DFT results

r2SCAN+rVV10 with HSE06 band edges gives Hf on Ge's site in cristobalite-like GeSe2 (I-42d) (remark: spin-orbit coupling matters here, and is left out; less sure for a partly filled d or f shell) a (0/-2) charge transition level above the VBM of 1.73 eV and a (0/-2) charge transition level below the CBM of 0.64 eV.